Simulation summary

## ordered In0.75Ga0.25As (R3m), uniaxial strain ∥ [0001]: +2.4%
PET-OMAD-S (machine-learned potential) results
total energy per atom referenced to zero strain: 4.358 meV per atom
longitudinal stress in uniaxial tension (+) or compression (−): 2.154 GPa

## In2GaAlO6 (P-6m2), -3% uniaxial strain along [11-20]
DFT (LDA) results
total energy per atom referenced to zero strain: 6.559 meV per atom
longitudinal stress in uniaxial tension (+) or compression (−): -6.518 GPa

## TaCuAl10 (R-3), +2% uniaxial strain along [0001], other dimensions held
EAM (force field) results
remark: doubtful: it relaxed to a cell whose proportions differ from the given one's by over 8%
total energy per atom referenced to zero strain: 2.249 meV per atom
longitudinal stress in uniaxial tension (+) or compression (−): 2.129 GPa

## NaLaZr2O6 (I-42m), -2% biaxial strain in the (001) plane
PET-MAD-S 1.6+D3(BJ) (machine-learned potential) results
total energy per atom referenced to zero strain: 10.41 meV per atom
average in-plane stress (tensile positive): -6.456 GPa